{"compound": "bare W(110) versus amorphous SiO2 with 4.1 OH per nm²", "system": "initial uptake of trimethylaluminium with no inhibitor, precursor at 10 Pa", "method": "transition-state theory on r²SCAN+rVV10 (no better than guessing on published processes)", "remark": "this method missed its lab check on sticking probabilities; first steps on ideal surfaces, not a film's selectivity; one patch of a glass that a learned potential made; the slab has a lower form; this approach missed its lab check on selectivity; uptake on W(110) may be too high", "log10 of the uptake rate ratio of W(110) to SiO2 at 150 °C": 0.0, "log10 of the uptake rate ratio of W(110) to SiO2 at 250 °C": 0.0, "log10 of the uptake rate ratio of W(110) to SiO2 at 350 °C": 0.0}